compound & symmetry & system & functional & theoretical E$_g$ [eV] \\
\hline
GaInNSb & Pmn2$_1$ & - & HSE06 & 0.00 \\
PbSe$_2$Sn & R$\bar{3}$m & (11$\bar{2}$0) facet, 8.5 Å thick & HSE06 & 1.24 \\